{"compound": "Mo₂Ni₆Ir", "space_group": "Fmmm, #69", "method": "DFT (r2SCAN)", "interband ε2 (3 eV)": 22, "interband ε2 (5 eV)": 8.0}